| formula | symmetry | case | theory | computed bandgap energy [eV] |
|---|---|---|---|---|
| Au2Pd5Te(100) surface | I4/mmm | 6.1 Å thick film | HSE06 | 0.0 |
| Al3Ga2 | R-3m | - | HISS | 0.0 |
| ZrHfSe4I4 | P1 | - | vdW-DF | 1.2 |
| Sc5Ru4Au | P4/mmm | (110) surface, 6.8 Å film | HSE06 | 0.0 |